- uncovered (0001) face of cobalt, C atom (bonded to 2 H, C and Al; C-C 1.53 Å, C-Al 1.98 Å) of intact adsorbed AlEt3, coverage 1.19 per nm²: RPBE ΔSCF on r²SCAN+rVV10 geometries (remark: its lab check passed, but had no case like this; partly dissociated, with a bond stretched by over 18%; at best metastable, as a reacted form is lower) C 1s core-level binding energy (CLBE, Fermi-level reference, aligned to one measured peak) 283.43 eV